Calculations on Mn2SiGe in P21 with N12 (remark: doubtful: it includes the strain energy of another functional's geometry) yield a ΔH_mix relative to MnSi (P213) and MnGe (P213) of 3.116 meV per atom.